{"compound": "MgO8Cl2", "space_group": "P21/c", "system": "neutral O vacancy (site 1 of 4), 44-atom cell, from the pure elements", "method": "r²SCAN", "defect formation energy [eV]": 0.78}
{"compound": "Cd4SeSPo2", "space_group": "I-4", "method": "r²SCAN-L", "energy of formation [eV/atom]": -0.52}
{"compound": "AgPd", "space_group": "P-6m2", "method": "r²SCAN+SOC", "density of states within about 0.4 eV of the Fermi level [states/eV per atom]": 0.452}
{"compound": "Sc8Fe3RuPd4", "space_group": "I4/mmm", "method": "GGA-PBEsol", "volume [Å³/atom]": 16.0}
{"compound": "(1 1 0)-oriented RuZr3O surface", "space_group": "Cmcm", "system": "9.4 Å slab", "method": "HSE", "calculated band gap [eV]": 0.00}
{"compound": "Mo7V", "space_group": "R-3m", "method": "r²SCAN+SOC", "density of states within about 0.4 eV of the Fermi level [states/eV per atom]": 0.523}
{"compound": "Al2InB3N6", "space_group": "Cm", "system": "neutral interstitial B (B_i), 36 atoms per supercell, pure elements as reference", "method": "DFT-LDA", "remark": "doubtful: it includes the strain energy of another functional's geometry", "defect formation energy [eV]": 1.44}
{"compound": "AgAuSn2Sb2", "space_group": "Pca21", "method": "PET-MAD-S 1.6 (machine-learned potential)", "elastic Debye temperature [K]": 147.5}
{"compound": "(1 0 0)-oriented YLaO2Te surface", "space_group": "I4mm", "system": "4.0 Å slab", "method": "r²SCAN", "ionization energy [eV]": 3.97}
{"compound": "nickel(II) aluminate spinel", "system": "As dopant on an Al site (As_Al), x_As = 25%", "method": "r²SCAN", "density of states within about 0.4 eV of the Fermi level [states/eV per atom]": 0.150, "spin polarisation near the Fermi level [%]": -93.49, "net spin moment of the cell [μB]": 4, "largest spin moment on one atom [μB]": 1.646}
{"compound": "Sc4ZrTaCo6", "space_group": "I4/mmm", "method": "AM05+SOC", "density of states within about 0.4 eV of the Fermi level [states/eV per atom]": 0.793, "largest spin moment on one atom [μB]": 0.603, "largest orbital moment on one atom, in size [μB]": 0.035}
{"compound": "W3Mo4", "space_group": "I4/mmm", "system": "neutral W vacancy (next to 4 Mo and 4 W), 35-atom cell, W-rich", "method": "SCAN+rVV10", "remark": "doubtful: it includes the strain energy of another functional's geometry", "defect formation energy [eV]": 3.57}
{"compound": "AlZn5Ag2", "space_group": "I4/mmm", "system": "Li dopant on a Zn site (Li_Zn) (next to 4 Ag, 2 Al and 6 Zn), on 1 of 20 sublattice sites", "method": "r²SCAN", "density of states within about 0.4 eV of the Fermi level [states/eV per atom]": 0.263}
{"compound": "cobaltite (cobalt arsenide sulfide)", "method": "HSE", "calculated smallest direct gap [eV]": 2.191}
{"compound": "MoW4S6Te4", "system": "Cl dopant on a S site (Cl_S) (site 2 of 6) in a sheet, on 1 of 18 sublattice sites", "method": "r²SCAN", "substitution energy [eV]": 1.19}
{"compound": "MnIr2Co", "space_group": "I-4m2", "system": "(100) surface, 7.3 Å film", "method": "GGA-PBEsol", "remark": "doubtful", "work function [eV]": 4.99}
{"compound": "Ni5FeP", "space_group": "P4/mmm", "method": "HSE", "calculated band gap [eV]": 0.00}
{"compound": "V2TaNb2C5", "space_group": "C2/m", "system": "neutral H interstitial, 30-atom cell, from the pure elements", "method": "optB88-vdW", "remark": "doubtful: it includes the strain energy of another functional's geometry", "defect formation energy [eV]": 1.71}
{"compound": "MgAuSb", "system": "(110) film, about 11 Å thick (on the ordered crystal's own axes), with Sn for the outermost Mg", "method": "TASK", "remark": "doubtful", "work function [eV]": 4.10}
{"compound": "Ag6Nb2Ta", "space_group": "R-3m", "method": "GGA-PBEsol", "density of states within about 0.4 eV of the Fermi level [states/eV per atom]": 0.382, "shear modulus (Hill average) [GPa]": 70.38, "Young's modulus (Hill average) [GPa]": 184.7, "highest zone-centre vibration of the computed cell [cm⁻¹]": 209.9, "energy of mixing from NbAg2 and TaAg2 in the P6/mmm structure [meV/atom]": -0.324, "Poisson's ratio (Hill average)": 0.312}
{"compound": "LaCa2Se3", "space_group": "P-3m1", "system": "S dopant on a Se site (S_Se) (next to 3 Ca and 3 La), on 1 of 12 sublattice sites", "method": "r²SCAN", "lattice constant a [Å]": 4.204, "lattice constant c [Å]": 10.46, "mean distance from the doped site to its 6 nearest neighbours [Å]": 2.945, "change in volume per atom [%]": -0.912}
{"compound": "ordered Ir2Te0.75S2.25", "space_group": "P1", "method": "PET-OMAD-S+D3(BJ) (machine-learned potential)", "energy of formation [eV/atom]": -0.32}
{"compound": "CuSbSTe", "space_group": "C2/m", "method": "HSE06+D3(BJ)", "calculated band gap [eV]": 0.82}
{"compound": "(0 0 1)-oriented MgH2OCl2 surface", "space_group": "Pnma", "system": "16.9 Å slab", "method": "MACE-MPA-0+D3(BJ) (machine-learned potential)", "surface energy [J/m2]": 1.10}